First-principles data

[DFT-PBE] HfSnO4 (hafnium tin oxide) (Cmmm, no. 65), N atom occupying an O lattice site (N(O)) (next to 2 Hf and 1 Sn), biaxial ε∥ = -0.8% on (010) ≡ {110}_tet, 12.5% N: net spin moment of the cell = 1 μB, largest spin moment on one atom = 0.700 μB